Compound & Space group & Case & Method & Remark & Result \\
\hline
Hg1 La1 & P4/mmm & Al$_\text{Hg}$ center, +3% (001) epitaxial strain, dopant fraction 1/16 & DFT-r2SCAN & - & near-Fermi-level density of states (DOS, window half-width ≈ 0.4 eV) 1.061 states/eV per atom \\
Ag1 Hf1 Rb1 Te3 & P2$_{1}$/m & (010) face, 8.3 Å thick & HSE06@PBE & - & valence band maximum below the vacuum level 5.0 eV \\
Nb3 Te4 & P6$_{3}$/m & (0001) face, 5.5 Å thick & optB88-vdW & - & work function 4.7 eV \\
Cu2 O5 S2 Sc2 Sr3 & I4/mmm & Se$_\text{S}$ center, sublattice concentration 1/4 & DFT-PBEsol & - & unit-cell parameter a 4.054 Å; unit-cell parameter c 25.74 Å; average of the 4 shortest interatomic distances from the doping site 2.533 Å; volume change per atom 1.355 % \\
Ge1 N8 Si4 Zr1 & I$\bar{4}$ & - & DFT-PBE & - & computed band-gap energy 2.3 eV \\
Cu1 O2 Zn1 & P3m1 & - & DFT-PBE & - & unit-cell parameter a 3.236 Å; unit-cell parameter c 5.336 Å \\
Ir1 Ru1 & P$\bar{6}$m2 & (11$\bar{2}$0) face, 5.4 Å thick & DFT-PBEsol & - & nearest-neighbor distance averaged over all atoms 2.555 Å; distance between the top and bottom atomic planes of the slab 3.827 Å; shortest interatomic contact 2.546 Å \\
Hf1 O4 W1 & P4/mmm & - & DFT (LDA) & doubtful: it includes the strain energy of another functional's geometry & E$_{form}$ -2.9 eV atom⁻¹ \\